[DFT-LDA] K2Pb2O3 in I213: ΔE_f = -1.50 eV per atom
[HSE06+BSE] monoclinic ordered Cs0.5K0.5AgO2 in #5, biaxially strained by -2% in the (001) plane: electron–hole binding energy of the lowest direct excitonic state = 2.020 eV, spectral position of the lowest-energy bright exciton = 1.723 eV
[rev-vdW-DF2] orthorhombic Rh3Ag in #65: average DOS within approximately ±0.2 eV of the Fermi level = 1.733 states/eV per atom, Fermi-surface average of v_F = 3.004 10⁵ m/s
[GGA-PBEsol] monoclinic SrZnB2O5 in #5: calculated direct gap E_g,dir = 4.147 eV
[GGA-PBEsol] orthorhombic Sc3HfAl2Rh6 in #71: volume = 15.3 A^3/atom
[rVV10] CdI2-type titanium ditelluride (remark: without LO-TO splitting): highest phonon wavenumber at q = 0 (without LO–TO splitting) = 251 cm-1
[HSE] D0a NbNi3, under biaxial strain of +1.6% in the (010) plane, other dimensions fixed: average DOS within approximately ±0.2 eV of the Fermi level = 0.399 states/eV per atom, strain energy E_s = 9.730 meV per atom, mean in-plane stress σ_∥ (positive = tensile) = 7.893 GPa
[WC] tetragonal Zr6CB5 in #123 (remark: doubtful: it includes the strain energy of another functional's geometry): ΔE_f = -0.49 eV per atom
[r²SCAN] SrAlInSnO6 in R3, +2% biaxial strain in the (11-20) plane, other dimensions held: softest optical mode frequency at q = 0 (negative if unstable) = 91.98 cm-1, average high-frequency dielectric constant = 3.198, direction-averaged n(0) = 1.788
[DFT-LDA] tetragonal FeNi2HgN in #123: average DOS within approximately ±0.4 eV of the Fermi level = 0.933 states/eV per atom, spin polarisation of the electronic states near the Fermi level = -27.52 %, largest local magnetic moment (spin contribution) = 1.952 μ_B
[rVV10+SOC] fluorite-type PtAl2 in Fm-3m, -1.2% uniaxial strain along [111]: softest optical mode frequency at q = 0 (negative if unstable) = 226.3 cm-1
[GGA-PBEsol] orthorhombic ordered YZn2Al0.5Ga1.5 in #21: average DOS within approximately ±0.4 eV of the Fermi level = 0.250 states/eV per atom, arithmetic mean of the Voigt and Reuss shear moduli = 52.11 GPa, modulus of elasticity (Hill average) = 130.6 GPa, max. Γ phonon freq. (computed cell) = 300.2 cm-1, ΔH_mix relative to YZn2Ga2 (I4/mmm) and YZn2Al2 (I4/mmm) = -1.230 meV per atom, Hill-averaged Poisson ratio = 0.253
[vdW-DF2] orthorhombic GaAl3N3P in #38: ΔE_f = -0.92 eV per atom
[PET-OMAD-S (machine-learned potential)] tetragonal Ti2ZrAl5 in #139: arithmetic mean of the Voigt and Reuss shear moduli = 73.77 GPa, modulus of elasticity (Hill average) = 178.8 GPa, C11 = 174.8 GPa, C12 = 61.40 GPa, C13 = 70.74 GPa, C33 = 177.2 GPa
[MACE-MPA-0 (machine-learned potential)] tetragonal ZrNi6Al in #123, biaxially strained by +1.5% in the (110) plane: volume = 12.6 A^3/atom
[HISS] monoclinic GaB4As5 in #8: calculated energy gap = 1.44 eV
[optB88-vdW] Au2SnSb in R-3m, +1.5% biaxial strain in the (11-20) plane, other dimensions held: calculated energy gap = 0.00 eV
[r²SCAN] RbIF6 in R-3: calculated direct gap E_g,dir = 4.370 eV
[DFT-LDA] gallium antimonide, biaxially strained by +3% in the (110) plane: strain energy E_s = 17.56 meV per atom, mean in-plane stress σ_∥ (positive = tensile) = 3.272 GPa
[GGA-PBEsol] orthorhombic Ba2WO5 in #62, uniaxial [100] strain of +1.2% (remark: without LO-TO splitting): highest phonon wavenumber at q = 0 (without LO–TO splitting) = 827 cm-1
[r²SCAN] Pb2CdSnS4 in R-3m (remark: doubtful): CBM effective mass = 0.19 m_0
[PET-MAD-S 1.6 (machine-learned potential)] CaLa2Ga in P4mm: bulk modulus K = 28 GPa
[r²SCAN] orthorhombic LaYGe2 in #38: density = 6.185 g/cm3, mean distance to the closest neighbouring atom = 2.882 Å, lattice constant a = 4.048 Å, b-axis lattice constant = 4.460 Å, cell length c = 11.09 Å
[PET-OMAD-S+D3(BJ) (machine-learned potential)] Ag2HfBr2Cl4 in C2/m: ΔE_f = -1.21 eV per atom